1. SnMg₂GeO₆ [No. 146]: HSE06@PBE calculated band gap 4.6 eV
2. NiAs-type molybdenum mononitride [No. 194]: PBEsol lattice constant a 2.826 Å, lattice constant c 5.640 Å, density 9.358 g/cm³, mean distance to the nearest neighbour 2.157 Å, shortest distance from N to its first shell of neighbours 2.157 Å, longest distance from N to its first shell of neighbours 2.157 Å; vs lab value: MoN (phase not stated): density = 9180 kg/m³
3. intermetallic Ru₂Rh [No. 63], -2.4% axial strain in the [100] direction: r2SCAN longest distance from Rh to its first shell of neighbours 2.731 Å, mean transverse strain 0.595 %
4. tin silicide SnSi₂ [No. 156]: PET-OMat-S (machine-learned potential) volume 25 Å³/atom
5. Sn₂CGe [No. 156]: PBE volume 23 Å³/atom
6. ordered SnS₀.₅Se₀.₅ [No. 25], under biaxial strain of +2% in the (001) plane, other dimensions fixed: PBE calculated band gap 0.0 eV
7. GaInNSb [No. 160]: PBEsol (remark: doubtful) mean Fermi velocity 4.093 10⁵ m/s
8. strontium titanium tin oxide Sr₂TiSnO₆ [No. 127]: PBEsol energy of formation -2.8 eV/atom
9. LaH₂F [No. 191], -2% axial strain in the [112̄0] direction: PBEsol lowest optical phonon at the zone centre (negative if imaginary) 36.20 cm⁻¹, mean electronic relative permittivity 3.992
10. InGaN2 [P3m1], on the lattice of InAlN2: PBEsol mean distance to the nearest neighbour 1.970 Å, mean distance from the Ga site to its 4 nearest neighbours 1.972 Å
11. Hf₂SnZrSi₂O₁₂ [No. 5]: LDA lattice constant a 11.22 Å, lattice constant b 12.64 Å, lattice constant c 5.904 Å, density 3.778 g/cm³, mean distance to the nearest neighbour 1.753 Å, β of the conventional cell 121.2 °
12. CdMnTi2O6 [R3], +3.6% shear strain between [11-20] and [0001]: PBE net moment 0.5 μB/atom